Relaxed structures from a DFT study of Re on Pt's site at the 1/2⟨110⟩ 60° dislocation in Pt (Fm-3m)

They can include metastable forms and reference structures, such as a clean host or a free molecule. Learned potentials proposed many of the starting structures, and made any amorphous part.

The defect in the dipole's cell (Pt629Re), relaxed in PBEsol with the first 423 atoms held:
630
Lattice="42.2779 0 -0.6929 1.1936 27.1104 0.6847 0 0 8.3149" pbc="T T T"
Pt 40.86 10.074 -0.264
Pt 42.398 12.442 -0.335
Pt 39.259 14.587 -0.259
Pt 14.929 1.365 -0.198
Pt 39.349 7.726 -0.17
Pt 36.134 9.88 -0.16
Pt 37.696 12.225 -0.211
Pt 41.211 3.319 -0.053
Pt 37.839 5.403 -0.083
Pt 34.557 14.402 -0.139
Pt 34.724 0.798 -0.013
Pt 39.685 1.034 0.012
Pt 36.293 3.096 -0.031
Pt 32.961 19.008 -0.016
Pt 28.44 18.987 0.079
Pt 30.981 21.285 0.077
Pt 6.497 8.136 0.16
Pt 23.827 19.183 0.162
Pt 19.104 19.406 0.208
Pt 25.807 21.382 0.175
Pt 20.867 21.591 0.25
Pt 27.601 23.53 0.167
Pt 3.283 10.302 0.276
Pt 32.673 23.462 0.268
Pt 22.611 23.738 0.27
Pt 1.832 7.935 0.397
Pt 3.902 3.552 0.641
Pt 0.425 5.613 0.55
Pt 34.325 25.638 0.584
Pt 2.385 1.282 0.67
Pt 5.384 5.79 0.67
Pt 7.409 1.505 0.841
Pt 36.349 21.351 0.757
Pt 37.831 23.591 0.782
Pt 42.799 23.824 0.782
Pt 39.347 25.862 0.753
Pt 41.306 21.53 0.872
Pt 39.896 19.208 1.022
Pt 40.049 12.33 1.115
Pt 41.607 14.702 1.062
Pt 38.444 16.842 1.143
Pt 12.444 1.446 1.191
Pt 9.064 3.68 1.159
Pt 41.734 7.829 1.162
Pt 38.498 9.97 1.181
Pt 35.341 12.139 1.224
Pt 36.91 14.479 1.191
Pt 14.135 3.605 1.255
Pt 40.266 5.507 1.277
Pt 10.762 5.854 1.346
Pt 36.963 7.631 1.253
Pt 13.284 8.148 1.343
Pt 33.757 16.672 1.294
Pt 35.228 19.006 1.259
Pt 37.2 0.908 1.405
Pt 42.171 1.156 1.377
Pt 38.747 3.204 1.353
Pt 8.763 8.133 1.436
Pt 30.706 18.963 1.42
Pt 2.049 26.11 1.411
Pt 7.009 26.345 1.436
Pt 10.299 10.499 1.458
Pt 11.866 12.784 1.473
Pt 13.451 15.044 1.499
Pt 8.742 15.061 1.545
Pt 15.062 17.283 1.539
Pt 10.327 17.362 1.539
Pt 26.149 19.072 1.509
Pt 7.154 19.589 1.536
Pt 28.346 21.308 1.51
Pt 3.893 21.74 1.505
Pt 8.726 21.892 1.52
Pt 30.121 23.47 1.534
Pt 5.439 24.047 1.453
Pt 5.625 10.413 1.583
Pt 7.17 12.741 1.56
Pt 4.032 14.919 1.631
Pt 5.595 17.263 1.58
Pt 21.477 19.298 1.577
Pt 2.381 19.417 1.591
Pt 16.719 19.502 1.596
Pt 11.931 19.631 1.558
Pt 33.658 21.317 1.557
Pt 23.322 21.483 1.603
Pt 13.566 21.857 1.617
Pt 25.098 23.625 1.606
Pt 10.327 24.161 1.561
Pt 4.186 8.041 1.68
Pt 0.937 10.184 1.742
Pt 2.468 12.557 1.679
Pt 0.869 17.07 1.684
Pt 18.426 21.693 1.653
Pt 20.14 23.853 1.695
Pt 15.229 24.049 1.711
Pt 11.971 26.372 1.709
Pt 16.908 26.219 1.792
Pt 2.878 5.714 1.933
Pt 1.406 3.435 2.005
Pt 35.275 23.471 2.022
Pt 4.893 1.414 2.082
Pt 36.84 25.73 2.113
Pt 41.839 25.987 2.124
Pt 6.46 3.672 2.175
Pt 40.326 23.708 2.189
Pt 42.273 19.314 2.337
Pt 38.853 21.428 2.261
Pt 42.398 12.442 2.437
Pt 40.791 16.959 2.449
Pt 9.943 1.492 2.474
Pt 40.859 10.074 2.507
Pt 39.259 14.587 2.513
Pt 37.541 19.102 2.509
Pt 14.929 1.365 2.573
Pt 8.079 5.824 2.644
Pt 39.349 7.726 2.602
Pt 36.134 9.88 2.612
Pt 37.696 12.225 2.561
Pt 34.557 14.402 2.632
Pt 36.102 16.73 2.608
Pt 36.293 3.096 2.741
Pt 41.211 3.319 2.719
Pt 11.615 3.668 2.662
Pt 37.839 5.403 2.688
Pt 13.394 5.828 2.683
Pt 34.724 0.798 2.759
Pt 39.685 1.034 2.783
Pt 11.017 8.177 2.773
Pt 12.629 10.482 2.798
Pt 14.214 12.732 2.826
Pt 32.961 19.008 2.756
Pt 30.98 21.285 2.848
Pt 2.986 23.939 2.84
Pt 4.534 26.236 2.789
Pt 6.497 8.136 2.932
Pt 7.97 10.47 2.898
Pt 9.519 12.784 2.899
Pt 15.803 14.967 2.87
Pt 11.096 15.078 2.904
Pt 17.423 17.193 2.923
Pt 7.96 17.331 2.938
Pt 12.695 17.344 2.923
Pt 28.44 18.987 2.851
Pt 23.827 19.183 2.934
Pt 4.767 19.512 2.939
Pt 9.541 19.634 2.925
Pt 25.807 21.382 2.947
Pt 1.466 21.637 2.916
Pt 6.312 21.83 2.886
Pt 11.142 21.902 2.95
Pt 27.601 23.53 2.939
Pt 7.883 24.131 2.87
Pt 9.486 26.403 2.935
Pt 3.283 10.302 3.048
Pt 4.817 12.664 3.001
Pt 6.387 15.004 2.968
Pt 3.231 17.173 3.01
Pt 19.104 19.406 2.98
Pt 14.325 19.58 2.967
Pt 20.867 21.591 3.021
Pt 15.994 21.783 3.035
Pt 32.672 23.462 3.04
Pt 22.611 23.738 3.042
Pt 12.779 24.121 3.044
Pt 1.679 14.814 3.077
Pt 17.681 23.958 3.103
Pt 1.832 7.935 3.169
Pt 14.443 26.308 3.173
Pt 0.425 5.613 3.322
Pt 2.385 1.282 3.441
Pt 3.902 3.552 3.412
Pt 5.385 5.79 3.442
Pt 34.325 25.638 3.356
Pt 36.348 21.351 3.529
Pt 39.347 25.862 3.524
Pt 7.409 1.505 3.613
Pt 41.306 21.53 3.643
Pt 37.831 23.591 3.554
Pt 42.799 23.824 3.553
Pt 41.607 14.702 3.833
Pt 39.896 19.208 3.794
Pt 9.064 3.68 3.931
Pt 41.734 7.829 3.933
Pt 40.049 12.33 3.886
Pt 38.444 16.842 3.915
Pt 12.444 1.446 3.963
Pt 14.135 3.605 4.027
Pt 40.266 5.507 4.048
Pt 36.963 7.631 4.025
Pt 38.498 9.97 3.953
Pt 35.341 12.139 3.996
Pt 36.91 14.479 3.962
Pt 35.228 19.006 4.031
Pt 42.171 1.156 4.149
Pt 38.747 3.204 4.125
Pt 10.763 5.854 4.118
Pt 13.284 8.148 4.114
Pt 33.757 16.672 4.065
Pt 37.2 0.908 4.177
Pt 8.763 8.133 4.208
Pt 10.299 10.499 4.23
Pt 11.866 12.784 4.245
Pt 30.706 18.963 4.192
Pt 5.439 24.047 4.225
Pt 2.049 26.11 4.182
Pt 7.009 26.345 4.208
Pt 7.17 12.741 4.331
Pt 13.451 15.044 4.271
Pt 8.742 15.061 4.316
Pt 15.062 17.283 4.311
Pt 10.327 17.362 4.311
Pt 26.149 19.072 4.281
Pt 21.477 19.298 4.349
Pt 7.153 19.589 4.308
Pt 11.931 19.631 4.33
Pt 28.345 21.308 4.282
Pt 33.657 21.317 4.329
Pt 3.893 21.74 4.277
Pt 8.726 21.892 4.292
Pt 30.12 23.47 4.306
Pt 10.327 24.161 4.332
Pt 5.625 10.413 4.355
Pt 2.468 12.557 4.45
Pt 4.032 14.919 4.403
Pt 5.595 17.263 4.352
Pt 2.381 19.417 4.362
Pt 16.719 19.502 4.367
Pt 23.322 21.483 4.375
Pt 18.426 21.693 4.425
Pt 13.566 21.857 4.389
Pt 25.097 23.625 4.377
Pt 4.186 8.041 4.452
Pt 0.937 10.184 4.514
Pt 0.869 17.07 4.456
Pt 20.14 23.853 4.467
Pt 15.229 24.049 4.482
Pt 11.971 26.372 4.48
Pt 16.908 26.219 4.564
Pt 2.878 5.714 4.705
Pt 1.406 3.435 4.777
Pt 35.275 23.471 4.794
Pt 4.894 1.414 4.854
Pt 6.46 3.672 4.947
Pt 36.84 25.729 4.884
Pt 41.839 25.987 4.895
Pt 38.853 21.428 5.033
Pt 40.325 23.708 4.96
Pt 42.273 19.314 5.109
Pt 9.943 1.492 5.246
Pt 42.398 12.442 5.208
Pt 40.791 16.959 5.22
Pt 14.929 1.365 5.345
Pt 40.859 10.074 5.279
Pt 37.696 12.225 5.332
Pt 39.259 14.587 5.284
Pt 37.541 19.102 5.281
Pt 11.615 3.668 5.433
Pt 8.079 5.824 5.416
Pt 39.349 7.726 5.373
Pt 36.134 9.88 5.384
Pt 34.557 14.402 5.404
Pt 36.102 16.73 5.38
Pt 34.724 0.798 5.53
Pt 36.293 3.096 5.513
Pt 41.211 3.319 5.491
Pt 37.839 5.403 5.46
Pt 13.394 5.828 5.455
Pt 11.017 8.177 5.545
Pt 32.961 19.008 5.528
Pt 39.685 1.034 5.555
Pt 12.629 10.482 5.569
Pt 14.214 12.732 5.597
Pt 15.803 14.967 5.641
Pt 28.44 18.987 5.622
Pt 30.98 21.285 5.62
Pt 2.986 23.939 5.612
Pt 7.883 24.131 5.642
Pt 4.534 26.236 5.56
Pt 6.497 8.136 5.703
Pt 7.97 10.47 5.67
Pt 9.519 12.784 5.67
Pt 6.387 15.004 5.739
Pt 11.096 15.078 5.675
Pt 17.423 17.193 5.695
Pt 7.96 17.331 5.71
Pt 12.695 17.344 5.695
Pt 23.827 19.183 5.705
Pt 4.767 19.512 5.711
Pt 9.541 19.634 5.697
Pt 14.325 19.58 5.739
Pt 25.806 21.382 5.718
Pt 1.465 21.637 5.688
Pt 6.312 21.83 5.658
Pt 11.142 21.902 5.722
Pt 27.6 23.529 5.711
Pt 9.486 26.403 5.706
Pt 3.283 10.302 5.819
Pt 4.817 12.664 5.772
Pt 1.679 14.814 5.848
Pt 3.231 17.173 5.782
Pt 19.104 19.406 5.751
Pt 20.867 21.591 5.793
Pt 15.994 21.783 5.807
Pt 32.672 23.462 5.812
Pt 22.61 23.738 5.813
Pt 12.779 24.121 5.815
Pt 1.832 7.935 5.94
Pt 17.68 23.958 5.875
Pt 14.443 26.308 5.944
Pt 0.425 5.613 6.093
Pt 34.325 25.638 6.127
Pt 2.385 1.282 6.213
Pt 3.902 3.552 6.184
Pt 5.385 5.79 6.213
Pt 36.348 21.351 6.3
Pt 37.831 23.591 6.326
Pt 42.799 23.824 6.325
Pt 39.347 25.862 6.296
Pt 7.409 1.505 6.384
Pt 41.306 21.53 6.415
Pt 41.607 14.702 6.605
Pt 39.896 19.208 6.565
Pt 12.444 1.446 6.735
Pt 9.064 3.68 6.702
Pt 41.734 7.829 6.705
Pt 38.498 9.97 6.725
Pt 40.049 12.33 6.658
Pt 36.91 14.479 6.734
Pt 38.444 16.842 6.686
Pt 14.135 3.605 6.798
Pt 40.266 5.507 6.82
Pt 36.963 7.631 6.797
Pt 35.341 12.139 6.768
Pt 33.757 16.672 6.837
Pt 35.228 19.006 6.802
Pt 37.2 0.908 6.948
Pt 42.171 1.156 6.921
Pt 38.747 3.204 6.897
Pt 10.762 5.854 6.889
Pt 13.284 8.148 6.886
Pt 8.763 8.133 6.98
Pt 10.299 10.499 7.002
Pt 11.866 12.784 7.017
Pt 13.451 15.044 7.042
Pt 30.706 18.962 6.963
Pt 3.893 21.74 7.048
Pt 5.439 24.047 6.996
Pt 2.049 26.11 6.954
Pt 7.009 26.345 6.979
Pt 5.625 10.413 7.126
Pt 7.17 12.741 7.103
Pt 8.742 15.061 7.088
Pt 5.595 17.263 7.123
Pt 15.062 17.283 7.083
Pt 10.327 17.362 7.083
Pt 26.149 19.072 7.053
Pt 21.477 19.298 7.12
Pt 2.381 19.417 7.134
Pt 16.719 19.502 7.139
Pt 7.153 19.589 7.08
Pt 11.931 19.631 7.101
Pt 28.345 21.308 7.054
Pt 33.657 21.317 7.101
Pt 23.322 21.483 7.147
Pt 8.726 21.892 7.063
Pt 30.12 23.47 7.078
Pt 25.097 23.625 7.149
Pt 10.327 24.161 7.104
Pt 4.186 8.041 7.224
Pt 2.468 12.557 7.222
Pt 4.032 14.919 7.174
Pt 0.869 17.07 7.227
Pt 18.426 21.693 7.196
Pt 13.566 21.857 7.16
Pt 20.14 23.853 7.239
Pt 0.937 10.184 7.286
Pt 15.229 24.049 7.254
Pt 16.908 26.219 7.336
Pt 11.971 26.372 7.252
Pt 1.406 3.435 7.549
Pt 2.878 5.714 7.477
Pt 4.893 1.414 7.625
Pt 35.275 23.471 7.566
Pt 6.46 3.672 7.718
Pt 40.325 23.708 7.732
Pt 36.84 25.729 7.656
Pt 41.839 25.987 7.667
Pt 38.853 21.428 7.804
Pt 42.273 19.314 7.88
Pt 9.943 1.492 8.018
Pt 40.791 16.959 7.992
Pt 37.541 19.102 8.053
Pt 11.615 3.668 8.205
Pt 8.079 5.824 8.187
Pt 13.393 5.828 8.227
Pt 36.102 16.73 8.152
Pt 11.017 8.177 8.317
Pt 12.629 10.482 8.341
Pt 4.533 26.236 8.332
Pt 7.97 10.47 8.442
Pt 14.214 12.732 8.369
Pt 9.519 12.784 8.442
Pt 15.803 14.967 8.413
Pt 11.096 15.078 8.447
Pt 6.312 21.83 8.429
Pt 2.986 23.939 8.384
Pt 7.883 24.131 8.414
Pt 4.817 12.664 8.544
Pt 6.387 15.004 8.511
Pt 17.423 17.193 8.467
Pt 7.96 17.331 8.482
Pt 12.695 17.344 8.467
Pt 4.767 19.512 8.483
Pt 9.541 19.634 8.468
Pt 14.325 19.58 8.511
Pt 1.465 21.637 8.46
Pt 11.142 21.902 8.493
Pt 9.485 26.403 8.478
Pt 1.679 14.814 8.62
Pt 3.231 17.173 8.554
Pt 15.994 21.783 8.578
Pt 17.68 23.958 8.647
Pt 12.779 24.121 8.587
Pt 14.443 26.308 8.716
Pt 24.833 0.916 -0.365
Pt 29.761 0.768 -0.282
Pt 19.887 1.139 -0.292
Pt 26.501 3.096 -0.276
Pt 28.155 5.29 -0.186
Pt 23.299 5.431 -0.232
Pt 31.403 2.981 -0.138
Pt 33.006 5.25 -0.097
Pt 29.794 7.509 -0.136
Pt 25.011 7.638 -0.132
Pt 34.581 7.553 -0.113
Pt 31.402 9.776 -0.12
Pt 26.676 9.866 -0.135
Pt 28.281 12.099 -0.084
Pt 32.986 12.08 -0.124
Pt 23.579 12.262 -0.055
Pt 29.861 14.356 -0.055
Pt 25.166 14.49 0.005
Pt 31.428 16.641 -0.038
Pt 20.491 14.74 0.057
Pt 26.767 16.724 0.052
Pt 22.111 16.965 0.12
Pt 29.294 25.686 0.236
Pt 24.328 25.875 0.28
Pt 19.376 26.112 0.375
Pt 27.291 0.832 1.027
Pt 22.362 1.024 1.05
Pt 17.41 1.26 1.143
Pt 24.058 3.185 1.1
Pt 28.953 3.018 1.153
Pt 19.133 3.396 1.154
Pt 30.592 5.238 1.243
Pt 25.723 5.395 1.196
Pt 20.882 5.549 1.178
Pt 15.934 5.751 1.247
Pt 27.368 7.561 1.245
Pt 22.663 7.728 1.233
Pt 32.246 0.74 1.261
Pt 33.847 3.011 1.325
Pt 35.42 5.311 1.309
Pt 32.187 7.507 1.268
Pt 17.903 7.949 1.26
Pt 29.029 9.789 1.266
Pt 33.767 9.81 1.254
Pt 24.315 9.902 1.276
Pt 19.613 10.169 1.296
Pt 30.63 12.062 1.287
Pt 25.924 12.152 1.316
Pt 32.209 14.357 1.292
Pt 14.958 10.407 1.368
Pt 21.237 12.393 1.351
Pt 16.559 12.636 1.408
Pt 27.513 14.397 1.364
Pt 22.83 14.609 1.417
Pt 29.096 16.655 1.394
Pt 18.15 14.86 1.465
Pt 24.44 16.834 1.474
Pt 19.772 17.083 1.525
Pt 26.807 25.771 1.623
Pt 31.792 25.648 1.724
Pt 21.851 25.993 1.715
Pt 24.829 0.921 2.407
Pt 29.76 0.766 2.49
Pt 19.882 1.133 2.479
Pt 26.504 3.1 2.494
Pt 21.604 3.284 2.502
Pt 31.404 2.98 2.636
Pt 16.643 3.509 2.587
Pt 28.179 5.271 2.582
Pt 23.34 5.474 2.552
Pt 18.422 5.651 2.591
Pt 29.79 7.504 2.635
Re 25.014 7.637 2.602
Pt 20.264 7.839 2.617
Pt 26.648 9.812 2.644
Pt 32.985 12.08 2.647
Pt 33.005 5.251 2.675
Pt 34.576 7.553 2.657
Pt 15.577 8.06 2.684
Pt 31.398 9.775 2.652
Pt 21.942 10.057 2.662
Pt 17.285 10.292 2.715
Pt 28.275 12.083 2.688
Pt 23.579 12.255 2.716
Pt 29.864 14.36 2.717
Pt 31.429 16.644 2.733
Pt 18.899 12.516 2.765
Pt 25.168 14.484 2.776
Pt 20.492 14.739 2.828
Pt 26.766 16.722 2.823
Pt 22.111 16.96 2.89
Pt 29.29 25.692 3.005
Pt 24.328 25.877 3.051
Pt 19.373 26.109 3.146
Pt 27.29 0.832 3.799
Pt 22.36 1.023 3.82
Pt 17.409 1.259 3.915
Pt 28.954 3.016 3.931
Pt 24.056 3.182 3.871
Pt 19.13 3.394 3.922
Pt 25.723 5.389 3.925
Pt 20.878 5.546 3.946
Pt 32.246 0.74 4.033
Pt 30.59 5.238 4.021
Pt 15.933 5.751 4.017
Pt 32.187 7.506 4.04
Pt 27.37 7.554 3.979
Pt 22.663 7.721 3.967
Pt 17.903 7.948 4.031
Pt 29.028 9.787 4.036
Pt 33.767 9.81 4.025
Pt 24.316 9.898 4.012
Pt 33.847 3.011 4.096
Pt 35.42 5.311 4.079
Pt 19.613 10.169 4.074
Pt 14.958 10.407 4.139
Pt 30.629 12.06 4.056
Pt 25.924 12.151 4.084
Pt 21.237 12.39 4.127
Pt 27.512 14.396 4.133
Pt 32.209 14.357 4.064
Pt 16.559 12.636 4.18
Pt 22.83 14.609 4.189
Pt 18.15 14.86 4.236
Pt 29.095 16.654 4.165
Pt 24.44 16.834 4.245
Pt 19.772 17.083 4.296
Pt 26.806 25.771 4.394
Pt 31.793 25.648 4.495
Pt 21.85 25.992 4.487
Pt 24.831 0.916 5.179
Pt 29.762 0.766 5.262
Pt 19.885 1.138 5.25
Pt 26.502 3.092 5.267
Pt 21.59 3.274 5.274
Pt 23.295 5.427 5.331
Pt 25.012 7.628 5.332
Pt 31.402 2.981 5.41
Pt 16.639 3.508 5.358
Pt 33.005 5.25 5.447
Pt 28.156 5.287 5.351
Pt 18.414 5.651 5.362
Pt 29.794 7.508 5.407
Pt 34.581 7.553 5.426
Pt 20.257 7.834 5.389
Pt 31.402 9.775 5.422
Pt 26.675 9.861 5.427
Pt 21.962 10.04 5.429
Pt 32.986 12.08 5.417
Pt 15.572 8.059 5.453
Pt 17.285 10.293 5.487
Pt 28.28 12.096 5.46
Pt 23.58 12.261 5.486
Pt 18.9 12.516 5.539
Pt 29.861 14.355 5.487
Pt 25.166 14.491 5.547
Pt 31.427 16.641 5.504
Pt 20.491 14.74 5.6
Pt 26.766 16.725 5.593
Pt 22.11 16.965 5.66
Pt 29.293 25.687 5.774
Pt 24.327 25.875 5.822
Pt 19.375 26.111 5.918
Pt 27.299 0.813 6.57
Pt 22.361 1.018 6.593
Pt 24.055 3.168 6.643
Pt 17.408 1.258 6.687
Pt 28.945 3.021 6.7
Pt 19.12 3.393 6.696
Pt 25.728 5.36 6.716
Pt 20.859 5.541 6.72
Pt 32.247 0.739 6.805
Pt 30.585 5.244 6.79
Pt 15.929 5.75 6.79
Pt 32.204 7.507 6.812
Pt 27.395 7.564 6.77
Pt 22.634 7.72 6.758
Pt 17.885 7.947 6.803
Pt 29.042 9.796 6.808
Pt 33.77 9.812 6.797
Pt 24.313 9.931 6.803
Pt 19.618 10.165 6.841
Pt 30.635 12.062 6.829
Pt 32.209 14.357 6.835
Pt 33.848 3.011 6.868
Pt 35.419 5.312 6.851
Pt 14.958 10.406 6.911
Pt 25.924 12.173 6.857
Pt 21.242 12.39 6.896
Pt 27.512 14.407 6.906
Pt 29.096 16.656 6.937
Pt 16.559 12.636 6.952
Pt 22.826 14.624 6.96
Pt 18.15 14.861 7.008
Pt 24.441 16.839 7.017
Pt 19.773 17.083 7.068
Pt 26.806 25.768 7.165
Pt 31.792 25.649 7.267
Pt 21.849 25.992 7.259
Pt 21.593 3.277 8.045
Pt 16.641 3.509 8.131
Pt 18.417 5.653 8.136
Pt 20.258 7.835 8.16
Pt 15.573 8.059 8.23
Pt 21.961 10.043 8.207
Pt 17.285 10.293 8.258
Pt 18.9 12.516 8.306

The defect in the perfect supercell (Pt242Re), relaxed in PBEsol with the first 39 atoms held:
243
Lattice="21.6026 0 1.3858 12.0015 20.3671 1.3858 0 0 8.3149" pbc="T T T"
Pt 7.201 6.789 1.386
Pt 8.801 9.052 1.386
Pt 8.001 4.526 2.772
Pt 9.601 6.789 2.772
Pt 6.401 9.052 2.772
Pt 11.201 9.052 2.772
Pt 17.602 11.315 2.772
Pt 22.403 11.315 2.772
Pt 19.202 13.578 2.772
Pt 20.803 15.841 2.772
Pt 7.201 6.789 4.157
Pt 8.801 9.052 4.157
Pt 20.002 11.315 4.157
Pt 24.803 11.315 4.157
Pt 21.603 13.578 4.157
Pt 8.001 4.526 5.543
Pt 9.601 6.789 5.543
Pt 6.401 9.052 5.543
Pt 11.201 9.052 5.543
Pt 17.602 11.315 5.543
Pt 22.403 11.315 5.543
Pt 19.202 13.578 5.543
Pt 20.803 15.841 5.543
Pt 7.201 6.789 6.929
Pt 8.801 9.052 6.929
Pt 20.002 11.315 6.929
Pt 24.803 11.315 6.929
Pt 21.603 13.578 6.929
Pt 8.001 4.526 8.315
Pt 9.601 6.789 8.315
Pt 6.401 9.052 8.315
Pt 11.201 9.052 8.315
Pt 17.602 11.315 8.315
Pt 22.403 11.315 8.315
Pt 19.202 13.578 8.315
Pt 20.803 15.841 8.315
Pt 20.002 11.315 9.701
Pt 24.803 11.315 9.701
Pt 21.603 13.578 9.701
Pt 2.394 -0.001 1.387
Pt 7.206 0 1.386
Pt 12.007 0.002 1.386
Pt 16.843 0 1.369
Pt 18.418 2.227 1.368
Pt 4 2.258 1.387
Pt 8.803 2.265 1.386
Pt 13.603 2.264 1.389
Pt 5.601 4.524 1.386
Pt 10.403 4.526 1.387
Pt 15.203 4.528 1.389
Pt 12.002 6.788 1.386
Pt 16.803 6.786 1.387
Pt 13.6 9.053 1.386
Pt 10.401 11.318 1.387
Pt 15.203 11.315 1.386
Pt 12.001 13.582 1.388
Pt 13.602 15.84 1.389
Pt 19.204 0.001 2.734
Pt 4.814 -0.001 2.773
Pt 9.6 0 2.771
Pt 14.412 0.001 2.772
Pt 1.608 2.264 2.774
Pt 6.403 2.263 2.773
Pt 11.204 2.263 2.772
Pt 16.013 2.257 2.77
Pt 20.813 2.276 2.783
Pt 3.205 4.525 2.773
Pt 12.805 4.524 2.774
Pt 17.606 4.52 2.772
Pt 22.407 4.531 2.773
Pt 4.801 6.788 2.772
Pt 14.402 6.79 2.772
Pt 19.2 6.787 2.772
Pt 24.004 6.789 2.772
Pt 16.001 9.056 2.77
Pt 20.802 9.051 2.771
Pt 25.603 9.051 2.772
Pt 8.002 11.317 2.772
Pt 12.803 11.312 2.771
Pt 27.205 11.315 2.772
Pt 9.605 13.581 2.773
Pt 14.401 13.579 2.773
Pt 24.003 13.58 2.772
Pt 28.805 13.582 2.771
Pt 11.199 15.849 2.772
Pt 16 15.843 2.775
Pt 25.608 15.844 2.771
Pt 30.407 15.852 2.771
Pt 12.793 18.111 2.77
Pt 17.604 18.104 2.773
Pt 22.407 18.106 2.772
Pt 27.214 18.11 2.771
Pt 31.991 18.142 2.753
Pt 2.392 -0.001 4.16
Pt 7.204 0 4.161
Pt 11.99 0.001 4.158
Pt 21.593 0.006 4.159
Pt 4 2.258 4.16
Pt 8.802 2.264 4.159
Pt 13.607 2.258 4.158
Pt 18.413 2.257 4.159
Pt 5.6 4.524 4.159
Pt 10.403 4.526 4.158
Pt 15.21 4.524 4.158
Pt 20.003 4.534 4.159
Pt 12.002 6.788 4.158
Pt 16.797 6.802 4.158
Pt 21.602 6.792 4.159
Pt 13.602 9.05 4.158
Pt 18.402 9.053 4.157
Pt 23.203 9.052 4.158
Pt 10.401 11.314 4.159
Pt 15.201 11.317 4.158
Pt 12.007 13.566 4.159
Pt 16.801 13.58 4.158
Pt 26.403 13.578 4.157
Pt 13.595 15.844 4.159
Pt 18.402 15.841 4.158
Pt 23.204 15.843 4.157
Pt 28.001 15.837 4.158
Pt 15.198 18.11 4.158
Pt 20.003 18.104 4.158
Pt 24.805 18.11 4.158
Pt 29.596 18.092 4.168
Pt 4.797 -0.002 5.545
Pt 9.598 0 5.546
Pt 14.41 0.001 5.545
Pt 1.592 2.257 5.546
Pt 6.398 2.261 5.545
Pt 11.201 2.263 5.544
Pt 16.012 2.256 5.547
Pt 20.812 2.276 5.536
Pt 3.197 4.524 5.546
Pt 12.804 4.524 5.542
Pt 17.605 4.519 5.544
Pt 22.406 4.53 5.545
Pt 4.801 6.787 5.543
Pt 14.402 6.789 5.544
Pt 19.199 6.787 5.544
Pt 24.004 6.789 5.545
Pt 16.001 9.056 5.545
Pt 20.802 9.051 5.544
Pt 25.603 9.051 5.544
Pt 8.002 11.317 5.545
Pt 12.802 11.311 5.546
Pt 27.204 11.315 5.543
Pt 9.604 13.581 5.545
Pt 14.401 13.578 5.544
Pt 24.003 13.579 5.543
Pt 28.805 13.575 5.544
Pt 11.199 15.848 5.545
Pt 15.999 15.843 5.542
Pt 25.6 15.842 5.543
Pt 30.404 15.834 5.544
Pt 12.792 18.111 5.547
Pt 17.602 18.104 5.544
Pt 22.402 18.104 5.544
Pt 27.197 18.103 5.543
Pt 31.994 18.11 5.544
Pt 28.815 20.362 5.544
Pt 19.202 0 5.583
Pt 7.201 -0.001 6.931
Pt 12.005 0.002 6.929
Pt 16.843 0 6.949
Pt 21.563 0.002 6.949
Pt 18.417 2.226 6.949
Pt 3.994 2.258 6.931
Pt 8.8 2.264 6.93
Pt 13.601 2.264 6.927
Pt 5.598 4.523 6.93
Pt 10.402 4.525 6.929
Pt 15.203 4.527 6.927
Pt 20 4.516 6.931
Pt 12.002 6.788 6.929
Pt 16.803 6.785 6.929
Pt 21.602 6.785 6.931
Pt 18.402 9.049 6.929
Pt 13.6 9.052 6.93
Pt 23.202 9.052 6.929
Pt 10.402 11.318 6.93
Pt 15.203 11.314 6.93
Pt 12.001 13.582 6.93
Pt 16.801 13.579 6.929
Pt 26.403 13.578 6.93
Pt 13.601 15.84 6.927
Pt 18.401 15.841 6.929
Pt 23.204 15.843 6.93
Pt 28 15.837 6.929
Pt 15.202 18.104 6.928
Pt 20.003 18.102 6.93
Pt 24.805 18.109 6.93
Pt 29.594 18.093 6.921
Pt 9.603 0.001 8.316
Pt 14.415 0.006 8.315
Re 19.203 0.001 8.316
Pt 20.777 2.227 8.317
Pt 1.592 2.257 8.316
Pt 6.399 2.261 8.316
Pt 11.203 2.263 8.316
Pt 15.991 2.272 8.316
Pt 3.197 4.524 8.315
Pt 12.803 4.526 8.315
Pt 17.603 4.513 8.316
Pt 22.398 4.518 8.317
Pt 4.801 6.787 8.315
Pt 14.403 6.791 8.315
Pt 19.202 6.782 8.316
Pt 24.007 6.794 8.316
Pt 20.802 9.049 8.315
Pt 16.003 9.051 8.315
Pt 25.605 9.054 8.315
Pt 8.002 11.318 8.316
Pt 12.801 11.317 8.316
Pt 27.204 11.315 8.315
Pt 9.602 13.586 8.316
Pt 14.401 13.577 8.316
Pt 24.003 13.58 8.315
Pt 28.804 13.582 8.317
Pt 16.001 15.841 8.316
Pt 25.607 15.844 8.316
Pt 11.201 15.855 8.316
Pt 30.406 15.852 8.317
Pt 12.813 18.096 8.316
Pt 17.602 18.104 8.316
Pt 22.406 18.106 8.316
Pt 27.213 18.111 8.316
Pt 31.99 18.142 8.335
Pt 14.39 20.362 8.317
Pt 21.563 0.001 9.683
Pt 20.001 4.516 9.701
Pt 21.603 6.786 9.7
Pt 18.402 9.049 9.7
Pt 23.203 9.053 9.701
Pt 16.801 13.579 9.701
Pt 26.4 13.574 9.701
Pt 18.402 15.842 9.701
Pt 23.206 15.844 9.701
Pt 28.01 15.85 9.701
Pt 15.204 18.104 9.705
Pt 20.005 18.103 9.701
Pt 24.811 18.109 9.701
Pt 29.63 18.141 9.701
Pt 16.8 20.365 9.703
